First-principles data

Formula, System, Method, Remark, Result
amorphous SiO2 with a surface OH density of 4.1 nm⁻², "etch step (*O)3SiF + CHF3(g) → (*O)2SiF2 + *OCHF2 (CHF3 breaking the Si-O back bond), at the Si that starts bonded to F at 1.58, O at 1.60, O at 1.61 and O at 1.63 Å, whose 1.63 Å bond breaks, 1.45 nm² cell", HSE06-D3(BJ)//r2SCAN+rVV10 with a CCSD(T) cluster correction, "not checked against measurements; one patch of a glass that a learned potential made; one site of one small amorphous model; the reference surface relaxed to a lower form; the surface is metastable, as it has a lower form", reactant adsorption energy (negative if bound) -0.30 eV; product energy relative to the separated reactants -1.37 eV
Si(111) terminated with one H per outermost Si atom, "etch step (*Si)SiI3 + H(g) → *Si• + SiHI3(g) (H• breaking the last Si-Si back bond), 1.15 nm² cell", r2SCAN+rVV10, not checked against measurements, "adsorption energy before reaction (negative if bound) -0.09 eV; overall reaction energy, separated reactants to separated products -0.89 eV; final-state energy before desorption, relative to the separated reactants -1.30 eV; energy change on desorption of the gaseous product 0.41 eV"
β-Si3N4(0001) with 6.0 NH2 and 6.0 NH per nm², "reaction N-Ta(NtBu)(NEt2)2* + NH3 → N-Ta(NtBu)(NH2)(NEt2)* + HNEt2 (co-reactant's ligand exchange; following N-H* + Ta(NtBu)(NEt2)3 → N-Ta(NtBu)(NEt2)2* + HNEt2; the grafted Ta is bonded to one NH of the surface), 1.50 nm² cell", RPBE//r2SCAN+rVV10, not checked against measurements, "adsorption energy before reaction (negative if bound) 0.07 eV; reaction energy ΔE, separated reactants → separated products -0.60 eV; ΔE_rxn from the separated reactants to the separated products, at the most favourable site found -0.57 eV; product-complex energy relative to the separated reactants (products adsorbed, not yet desorbed) 0.81 eV; ΔE_des of the gaseous product -1.42 eV"
Si0.5Ge0.5(100) with coadsorbed OH (on every dimer Si) and H (on every dimer Ge) in an alternating-side pattern along the row, "etch step (*Ge)(*GeH)(*Si)Si(OH) + HCl(g) → (*Ge)(*GeH)(*Si)SiCl + H2O(g) (HCl replacing OH), at the Si that starts bonded to O at 1.66, Si at 2.36, Ge at 2.40 and Ge at 2.47 Å, whose 1.66 Å bond breaks, 1.22 nm² cell", HSE06-D3(BJ)//r2SCAN+rVV10 with a ωB97M-V cluster correction, not checked against measurements; one random arrangement of the alloy, reactant adsorption energy (negative if bound) -0.42 eV; overall reaction energy (isolated reactants to isolated products) -0.25 eV; adsorbed product complex energy with respect to the isolated reactants -0.64 eV; E_des of the gaseous product 0.39 eV
otherwise H-covered Ge(110), "reaction Si3H8(g) → SiH(SiH3)2* + H* (dissociative adsorption) at two bonded surface atoms (bare Ge and bare Ge), 1.36 nm² cell", r2SCAN+rVV10, not checked against measurements, adsorption energy before reaction (negative if bound) -0.54 eV; reaction energy from separated reactants to product -1.84 eV
fluorine-passivated α-Al2O3(0001) with 15.3 fluorine atoms per nm², "ligand transfer F* + SiCl4 → Cl* + SiFCl3, which hands Cl to a top Al atom (originally bonded to 3 O and 3 F; already with 1 Cl in place of as many F), 1.37 nm² cell", r2SCAN+rVV10, not checked against measurements, "adsorption energy before reaction (negative if bound) -0.32 eV; reaction energy ΔE = E(separated products) − E(separated reactants), lowest-energy surface structure found 0.80 eV"
4H-SiC(000-1) with single-bilayer steps and hydrogen passivation everywhere but the reaction site, "reaction SiCl3CH3(g) → SiCl2CH3* + Cl* (dissociative adsorption; SiCl2CH3 goes to the C atom and Cl to the Si atom) at an atom of a step's edge and a top atom bonded to it (bare Si and bare C), 2.62 nm² cell", ωB97M-V//r2SCAN+rVV10, not checked against measurements, adsorption energy before reaction (negative if bound) -0.65 eV; reaction energy from separated reactants to product -3.49 eV
clean AlN (10-10), "reaction AlCl3(g) → AlCl2* + Cl* (dissociative adsorption; AlCl2 goes to the N atom and Cl to the Al atom) at two bonded surface atoms (bare Al and bare N), 1.23 nm² cell", ωB97M-V//r2SCAN+rVV10, not checked against measurements, adsorption energy before reaction (negative if bound) -4.40 eV; reaction energy from separated reactants to product -4.51 eV
bare monoclinic HfO2(-111), "etch step CH3Cl(g) → CH3 (on 1 O) + Cl (on 1 Hf) (CH3Cl breaking its C-Cl bond), 1.31 nm² cell", HSE06-D3(BJ)//r2SCAN+rVV10, not checked against measurements, adsorption energy before reaction (negative if bound) -0.79 eV; reaction energy relative to the separated reactants -1.97 eV
clean AlAs(110), "reaction AsH3(g) → AsH2* + H* (dissociative adsorption; AsH2 goes to the Al atom and H to the As atom) at two bonded surface atoms (bare Al and bare As), 1.36 nm² cell", ωB97M-V//r2SCAN+rVV10, not checked against measurements, "adsorption energy before reaction (negative if bound) -0.83 eV; reaction energy from separated reactants to product -0.27 eV; product energy referenced to the separated reactants, at the energetically preferred site found -0.84 eV"
amorphous InGaZnO4 with a surface OH density of 6.9 nm⁻², "reaction O-H* + SiHCl3 → O-SiHCl2* + HCl (first ligand exchange), 1.16 nm² cell", r2SCAN+rVV10, not checked against measurements; includes a rearrangement of the surface; one patch of a glass that a learned potential made; other bonds change too, reactant adsorption energy (negative if bound) -1.35 eV
clean GaAs (110), "reaction Mg(C5H5)2(g) → MgC5H5* + C5H5* (dissociative adsorption; MgC5H5 goes to the As atom and C5H5 to the Ga atom) at two bonded surface atoms (bare Ga and bare As), 1.35 nm² cell", HSE06-D3(BJ)//r2SCAN+rVV10, not checked against measurements, adsorption energy before reaction (negative if bound) -0.98 eV; reaction energy from separated reactants to product -1.10 eV